First-principles data

Within vdW-DF3-opt1, the neutral point defect V_Si (site 2 of 3) in trigonal Ta4MoSi3C8 (space group P3m1) (pure-element reservoirs, 48-atom supercell) (remark: doubtful: it includes the strain energy of another functional's geometry) is found to have an energy of formation of 3.48 eV.
The neutral point defect Al_Ti in cubic TiRuNiAl (space group F-43m) (pure-element reservoirs, 32-atom supercell) was studied in BLYP (remark: doubtful: it includes the strain energy of another functional's geometry), where its energy of formation equals -0.16 eV.
The neutral point defect V_O in a sheet of AlOCl (pure-element reservoirs, 24-atom supercell) was studied in r2SCAN, where its energy of formation equals 7.02 eV.
Within PBEsol, a neutral Se-on-Te antisite in Cd4SSeTe2 (space group Pmm2) (32-atom cell, from the pure elements) is found to have an energy of formation of -0.41 eV.
The neutral point defect Ir_Ni in tetragonal RuIr6Ni (space group P4/mmm) (pure-element reservoirs, 32-atom supercell) was studied in optPBE-vdW (remark: doubtful: it includes the strain energy of another functional's geometry), where its energy of formation equals 0.12 eV.
Within r²SCAN+rVV10, the neutral point defect H_i in tetragonal SrCr2As2 (space group I4/mmm) (pure-element reservoirs, 25-atom supercell) (remark: not the ground state; doubtful: it includes the strain energy of another functional's geometry) is found to have an energy of formation of 0.15 eV.
Within PET-OMat-S (machine-learned potential), the neutral point defect Zn_Hf in trigonal Hf2CuZn6 (space group P-3m1) (pure-element reservoirs, 27-atom supercell) is found to have an energy of formation of 1.04 eV.
A neutral Hf vacancy in Hf2AgZn2 (space group P4/mbm) (30-atom cell, from the pure elements) was studied in r²SCAN+SOC (remark: doubtful: it includes the strain energy of another functional's geometry), where its energy of formation equals 2.90 eV.
The neutral point defect V_In in tetragonal Pt2CuIn (space group I4/mmm) (pure-element reservoirs, 32-atom supercell) was studied in HSE06 (remark: doubtful: it includes the strain energy of another functional's geometry), where its energy of formation equals 3.23 eV.
The neutral point defect V_As (site 2 of 4) in orthorhombic Ga6Al2As7Sb (space group Pmm2) (pure-element reservoirs, 32-atom supercell) was studied in HSE06 (remark: doubtful: it includes the strain energy of another functional's geometry), where its energy of formation equals 4.19 eV.
Within PBEsol, a neutral Hg vacancy (site 3 of 3) in BeCdHg6Se8 (space group P-42m) (32-atom cell, from the pure elements) is found to have an energy of formation of 1.86 eV.
The neutral point defect Ta_Na in trigonal NaLiTa2S4 (space group P-3m1) (pure-element reservoirs, 72-atom supercell) was studied in MACE-MPA-0 (machine-learned potential), where its energy of formation equals 3.89 eV.
A neutral In vacancy in Ba2In2O5 (space group C2/c) (36-atom cell, from the pure elements) was studied in r2SCAN, where its energy of formation equals 7.13 eV.
Within vdW-DF-cx, a neutral Cu interstitial in CdHg2S2Se (space group C2) (24-atom cell, from the pure elements) (remark: doubtful: it includes the strain energy of another functional's geometry) is found to have an energy of formation of 1.08 eV.
Within r²SCAN+D3(BJ), the neutral point defect S_i in monoclinic Pt3S2Se2Te2 (space group Cm) (pure-element reservoirs, 36-atom supercell) is found to have an energy of formation of 1.53 eV.
The neutral point defect V_Sr (site 2 of 2) in trigonal Sr3Ta2TiO9 (space group P-3m1) (pure-element reservoirs, 30-atom supercell) was studied in vdW-DF-cx (remark: doubtful: it includes the strain energy of another functional's geometry), where its energy of formation equals 3.15 eV.
Within WC, the neutral point defect Ta_Ti (site 2 of 3) in triclinic Ti5TaC5 (space group P-1) (pure-element reservoirs, 33-atom supercell) (remark: doubtful: it includes the strain energy of another functional's geometry) is found to have an energy of formation of 0.22 eV.
Within r²SCAN+SOC, a neutral Cu vacancy (next to 8 Al and 2 Ru) in RuIrCu2Al8 (space group C222) (36-atom cell, from the pure elements) (remark: doubtful: it includes the strain energy of another functional's geometry) is found to have an energy of formation of 1.17 eV.
The neutral point defect Si_B in T2-Ta5B2Si (space group I4/mcm) (pure-element reservoirs, 32-atom supercell) was studied in r2SCAN, where its energy of formation equals 0.54 eV.
The neutral point defect W_Se in hexagonal W3MoS6Se2 (space group P-6m2) (pure-element reservoirs, 36-atom supercell) was studied in rVV10 (remark: doubtful), where its energy of formation equals 5.38 eV.
The neutral point defect Mg_P (site 1 of 3) in monoclinic Mg5P8 (space group C2/m) (phosphorus-rich, 26 atoms/cell) was studied in r2SCAN, where its energy of formation equals 4.62 eV.
The neutral point defect V_Al (site 2 of 3) in trigonal In2GaAl3P6 (space group P3m1) (pure-element reservoirs, 36-atom supercell) was studied in r2SCAN, where its energy of formation equals 5.26 eV.
Within MS0, a neutral Si-on-Sn antisite (next to 1 C) in Sn2Si4C3Ge3 (space group P1) (24-atom cell, from the pure elements) (remark: doubtful: it includes the strain energy of another functional's geometry) is found to have an energy of formation of -0.87 eV.
Within r2SCAN, the neutral point defect V_O in 2H-AgNiO2 (space group P6_3/mmc) (pure-element reservoirs, 32-atom supercell) (remark: doubtful: the cells may differ in a second way, such as a distortion that only some of them made, so their differences needn't come from the stated change) is found to have an energy of formation of 2.10 eV.